Calculated properties

SnMg₂GeN₄ (space group Pc), under biaxial strain of -1% in the (001) plane
functional: mBJ
hole mass (harmonic mean over directions): 0.711 m_e

PbNb2O6 (space group R3), +1.5% biaxial strain in the (0001) plane, other dimensions held
functional: DFT (PBE)
hole mass (harmonic mean over directions): 2.191 m_e

SnHfSr₂O₆ (space group I4/m)
functional: DFT (PBE)
remark: doubtful
hole mass (harmonic mean over directions): 2.304 m_e

MoWTe₄ (space group P-6m2)
functional: optB88-vdW
remark: doubtful
hole mass (harmonic mean over directions): 1.267 m_e

B2NP (space group C2/m)
functional: rev-vdW-DF2
hole mass (harmonic mean over directions): 0.524 m_e

Zn₃CdMgS₅ (space group R3m)
functional: DFT (PBEsol)
hole mass (harmonic mean over directions): 0.506 m_e

MoW₃O₁₂ (space group P4mm)
functional: DFT (PBEsol)
remark: doubtful
hole mass (harmonic mean over directions): 1.631 m_e

Al₅PAs₂Sb₂ (space group Cm), -2.4% strain applied along the [001] axis
functional: r2SCAN meta-GGA
hole mass (harmonic mean over directions): 0.344 m_e

TlScTe₂ (space group I4/mcm)
functional: DFT (PBEsol)
remark: doubtful
hole mass (harmonic mean over directions): 0.422 m_e

HfSi₃O₈ (space group P2), under biaxial strain of -0.75% in the (001) plane
functional: DFT-LDA
remark: doubtful
hole mass (harmonic mean over directions): 1.944 m_e

Cu2Se (space group Pn-3m), at 4.5 GPa
functional: PBEsol+D3
remark: doubtful
hole mass (harmonic mean over directions): 0.536 m_e
experiment: Cu2Se (α, Fm-3m) at ambient pressure: hole mass 0.5 m_e

CdZn4Se5 (space group I-4m2)
functional: DFT (PBEsol)
hole mass (harmonic mean over directions): 0.199 m_e